{"compound": "ZnAlGaO4", "space_group": "Imma", "method": "MACE-MPA-0 (machine-learned potential)", "mixing enthalpy with respect to Fd-3m ZnGa2O4 and Fd-3m ZnAl2O4 [meV/atom]": 9.661}